First-principles data

Calculations on a titanium substitutional on aluminum in MgAl₂O₄ spinel in No. 227 with r2SCAN meta-GGA yield a net atomic charge of Ti from Bader analysis, defect charge state +1 of 2.37 e, a net atomic charge of Ti from Bader analysis, defect charge state 0 of 2.00 e and a net atomic charge of Ti from Bader analysis, defect charge state -1 of 1.52 e.